DFT results

Within r²SCAN+rVV10, (benzene)(1,3-cyclohexadiene)ruthenium adsorbed on amorphous Al2O3 with 7.2 OH per nm² (1.11 nm² cell) (remark: not checked against measurements; includes a surface proton's move; one patch of a glass that a learned potential made; the slab has a lower form) is found to have an energy of molecular adsorption, with negative values meaning bound of -0.98 eV.

An O atom (bonded to 1 In, 1 Ga and 2 Zn at 1.87 to 2.12 Å) in amorphous InGaZnO4 (a-InGaZnO4) (defect-free, quenched sample 6) was studied in r²SCAN (remark: such values missed their lab check; a learned potential made the glass), where its electric quadrupole coupling constant C_Q of the O-17 nucleus equals 3.50 MHz and its quadrupolar asymmetry equals 0.39.

the Si(CF3)3⁻ + CF3 channel of dissociative attachment to Si(CF3)4 in the gas phase was studied in r²SCAN-D4//ωB97X-D3(BJ) (remark: not checked against measurements), where its thermochemical threshold at 0 K equals -0.12 eV.

Within PBE0-D3(BJ) on r²SCAN+rVV10 geometries, the reaction Si-N + HCl → Si-Cl + H-N of one molecule with one Si-N bond in a-SiCN:H (39 at.% H, Si36N22C28H54) (at one 1.77 Å bond picked for a low transition state, with the attacked Si bonded to 1 H, 1 N and 2 C, and the leaving N to 1 H and 2 Si at angles of 114° and 121° to the bond) (remark: not checked against measurements; the glass is a bond-switching model) is found to have an energy of the pre-reaction complex relative to the gas-phase molecule and the bare glass of -0.39 eV.

Within r²SCAN+rVV10, (K, Ta) co-doped Ruddlesden-Popper Sr2TiO4 (1 K on Sr sites and 1 Ta on Ti sites per 4 formula units) (lowest arrangement found, stress-free, space group Pmm2) (remark: not checked against measurements) is found to have an average Sr–ligand bond length of 2.677 Å, a shortest Sr bond length of 2.426 Å, an effective co-ordination number of strontium of 8.6, a maximum atomic displacement of Sr relative to its ideal position of 0.09 Å, an average K–ligand bond length of 2.732 Å and a shortest K bond length of 2.516 Å.

Within LDA on r²SCAN+rVV10 geometries, a free-standing (100) film of 8 cation layers cut from non-polar orthorhombic (Pbcn) ZrO2 (indexed on a 5.0 × 5.6 × 5.2 Å cell, bare) (remark: not checked against measurements) is found to have a total energy of the corresponding bulk phase relative to the bulk m-phase (P21/c) of 198.1 meV per cation.

Within optB88-vdW//rev-vdW-DF2, the reaction MoF5(g) → 1/6 Mo(s) + 5/6 MoF6(g) (remark: this method missed its lab check, putting depositions too far uphill) is found to have a ΔEel for the reaction of -0.53 eV, a reaction Gibbs energy at 200 °C with all gaseous species at partial pressures of 1 bar of -0.16 eV, a reaction Gibbs energy at 300 °C with all gaseous species at partial pressures of 1 bar of -0.09 eV and a reaction Gibbs energy at 400 °C with all gaseous species at partial pressures of 1 bar of -0.02 eV.

Within rev-vdW-DF2, dissociation of adsorbed MoO2Br into MoO2* and Br* on Si-terminated t-MoSi2(112) (tetragonal) is found to have a r(Mo···Br) of the scissile bond in the transition structure of 2.94 Å, a ν‡ (magnitude of the imaginary frequency, fixed slab) of 46 cm^-1, a q_ads(TS), net Bader charge of -1.92 e and a zero-point energy correction to the forward activation energy of -0.01 eV.

Within r²SCAN+rVV10, HF/β-Ga2O3(010) (reconstructed, initially bare, HF coverage 7.3 nm⁻²) (1.37 nm² cell) (remark: a rebuilt layer, which a real surface needn't reach) is found to have an E_VBM − E_vac for the upper half of the slab of -8.70 eV and a local LUMO energy in the slab's upper half (vacuum level as zero) of -4.31 eV.

CH3CHO adsorbed on Si-terminated IrSi(011) (axes b < a < c) was studied in RPBE//rev-vdW-DF2 (remark: the same calculation in rev-vdW-DF2 missed its lab check on binding energies), where its Gibbs free energy change on adsorption (harmonic) at 200 °C and 10 Pa equals 0.62 eV, its Gibbs free energy change on adsorption (harmonic) at 300 °C and 10 Pa equals 0.90 eV and its Gibbs free energy change on adsorption (harmonic) at 400 °C and 10 Pa equals 1.18 eV.

Within r²SCAN+rVV10, a freestanding HfO2 membrane with (001) faces and 6 cation layers, derived from the tetragonal P42/nmc polymorph (indexed on a 3.6 × 3.6 × 5.2 Å cell, with 1 × (3 O replaced by 2 N) on each face per 25 Å² cell) (remark: not checked against measurements; the film left that phase as it relaxed, and what it became depends on the search) is found to have an average bond length of 4-fold coordinated surface N of 2.17 Å, a mean QTAIM charge of surface N with 4 nearest-neighbour cations of -1.72 e, an average bond length of 2-fold coordinated surface O of 2.01 Å and a mean QTAIM charge of surface O with 2 nearest-neighbour cations of -1.28 e.

Within RPBE//rev-vdW-DF2, NH3 adsorbed on Cu(111) (remark: the same calculation in rev-vdW-DF2 missed its lab check) is found to have an adsorption energy, with more negative values meaning stronger binding of -0.22 eV.